Simulation summary

RhPt₂Cu₅ in I4/mmm, Rh_Cu× (next to 6 Cu, 4 Pt and 2 Rh), 32-atom cell / DFT-PBEsol / electronic DOS in a window of about ±0.4 eV centered on the Fermi energy 0.854 states/eV per atom
Ru₃GaAl₂ in Cmmm / r²SCAN+SOC / electronic DOS in a window of about ±0.4 eV centered on the Fermi energy 0.732 states/eV per atom
ordered In₀.₆Al₀.₄P in C2/m, Zn_Al, 1 in 6 / DFT (LDA) / electronic DOS in a window of about ±0.4 eV centered on the Fermi energy 0.461 states/eV per atom
MgCu₂SnTe₄ in P4̄2m, V_Sn×, 32-atom cell / DFT-r2SCAN / electronic DOS in a window of about ±0.4 eV centered on the Fermi energy 0.519 states/eV per atom
Y3AlN in Cmcm / HSEsol / electronic DOS in a window of about ±0.4 eV centered on the Fermi energy 0.554 states/eV per atom
YTiIr₂Al in I4̄m2, V_Ir×, 25-atom cell / DFT-r2SCAN / electronic DOS in a window of about ±0.4 eV centered on the Fermi energy 0.730 states/eV per atom
ordered PdTe₀.₅Se₁.₅ in Pc, Se_Pd× (next to 4 Se and 2 Te), 24-atom cell / OFR2 / electronic DOS in a window of about ±0.4 eV centered on the Fermi energy 0.550 states/eV per atom
Ni₃In₇ in Im3̄m, Mg_In (4-fold site), 1 in 28 / SG4 / electronic DOS in a window of about ±0.4 eV centered on the Fermi energy 0.327 states/eV per atom